MgCoCm2O6 in P21/c was studied in r²SCAN+U, where its V/N equals 11.2 Å³/atom.
SrIrGe₂ in Cmcm was studied in r²SCAN, where its elastic constant C44 equals 35.0 GPa, its elastic constant C55 equals 26.0 GPa and its elastic constant C66 equals 35.4 GPa.